compound; space group; case; method; remark; result
Mg2Pd3Sn; P-3m1; -; PBEsol; -; "electronic DOS in a window of about ±0.2 eV centered on the Fermi energy 0.349 states/eV per atom; G_VRH 36.43 GPa; Young's modulus (Voigt–Reuss–Hill average) 99.32 GPa; elastic stiffness constant C11 194.0 GPa; elastic stiffness constant C12 91.84 GPa; elastic stiffness constant C13 74.55 GPa"
Zn2Ge2Bi3As; C2; -; PBEsol; -; "electronic DOS in a window of about ±0.2 eV centered on the Fermi energy 0.082 states/eV per atom; G_VRH 21.14 GPa; Young's modulus (Voigt–Reuss–Hill average) 55.30 GPa; Poisson's ratio (Voigt–Reuss–Hill average) 0.308; longitudinal wave velocity of the polycrystalline aggregate 3.283 km s⁻¹; vt (polycrystal) 1.728 km s⁻¹"
ScCu2Zn; Fm-3m; on the lattice of ScAu2Zn; optB88-vdW; -; "electronic DOS in a window of about ±0.2 eV centered on the Fermi energy 0.783 states/eV per atom; Fermi-surface average of vF 4.359 10⁵ m/s"
CoNiB2; Amm2; -; LDA; -; "electronic DOS in a window of about ±0.2 eV centered on the Fermi energy 0.515 states/eV per atom; Fermi-surface average of vF 3.278 10⁵ m/s"
YHfSb; P4/nmm; -; vdW-DF3-opt1; -; electronic DOS in a window of about ±0.2 eV centered on the Fermi energy 0.815 states/eV per atom
Sc3Pd2Al3Si; P-62m; -; r²SCAN; -; electronic DOS in a window of about ±0.2 eV centered on the Fermi energy 0.373 states/eV per atom
Sr3GaO; Pm-3m; -; r²SCAN; -; "electronic DOS in a window of about ±0.2 eV centered on the Fermi energy 0.893 states/eV per atom; direction-averaged Drude plasma frequency 2.978 eV; directionally averaged resistivity–mean free path product 21.75 10⁻¹⁶ Ω m²"
HfMoC2; R3m; -; HSE06; -; electronic DOS in a window of about ±0.2 eV centered on the Fermi energy 0.051 states/eV per atom
Sc2InSe; R3m; -; HSE06; -; "electronic DOS in a window of about ±0.2 eV centered on the Fermi energy 0.483 states/eV per atom; Fermi-surface average of vF 4.246 10⁵ m/s"
LaPdAuZn; R3m; -; r²SCAN; -; "electronic DOS in a window of about ±0.2 eV centered on the Fermi energy 0.493 states/eV per atom; Fermi-surface average of vF 5.882 10⁵ m/s"
dhcp Pd; -; -; PBEsol; doubtful; electronic DOS in a window of about ±0.2 eV centered on the Fermi energy 2.166 states/eV per atom
Sc3AgZn3Si2; P-62m; -; HSE06; -; electronic DOS in a window of about ±0.2 eV centered on the Fermi energy 0.184 states/eV per atom